DFT results

According to SCAN, InPbTe2 (space group P4/mmm) (cell parameters taken from InGeTe2) has a D(E) averaged from about 0.2 eV below to about 0.2 eV above E_F of 0.364 states/eV per atom and a mean carrier speed at the Fermi energy of 6.676 10⁵ m/s.